VSe [P6<sub>3</sub>/mmc], (10-10)-plane biaxial strain: +2.4% by DFT (r2SCAN) (remark: not the ground state) -> magnetic moment 1.50 μB/atom
Pb<sub>4</sub>MnSe<sub>4</sub>Te [I-4] by hybrid DFT (HSE06) -> magnetic moment 0.50 μB/atom
Ca<sub>3</sub>NiMnO<sub>6</sub> [R-3c], (11-20)-plane biaxial strain: -3.6% by DFT (r2SCAN) (remark: not the ground state) -> magnetic moment 0.45 μB/atom
CuMn<sub>2</sub>Se<sub>4</sub> [Fd-3m], parallel magnetic moments by DFT-PBEsol -> magnetic moment 0.75 μB/atom
RbCo<sub>3</sub>O<sub>6</sub> [C2/m], (010)-plane biaxial strain: -2% by hybrid DFT (HSE06) -> magnetic moment 0.20 μB/atom
Pr<sub>2</sub>O<sub>2</sub>Te [P-3m1] by DFT-PBEsol -> magnetic moment 0.80 μB/atom
Na<sub>4</sub>IrS<sub>4</sub> [C2/m] by TASK (remark: not the ground state) -> magnetic moment 0.33 μB/atom
Co<sub>2</sub>NiPd [P4/nmm], constrained to the Co<sub>2</sub>PtPd lattice by DFT (LDA) -> magnetic moment 1.11 μB/atom